Computed values

According to DFT-HSE06, a neutral Cu antisite on the Ag site in cubic YAgCuIn (space group F-43m) (32-atom cell) has an average DOS within approximately ±0.4 eV of the Fermi level of 0.276 states/eV per atom.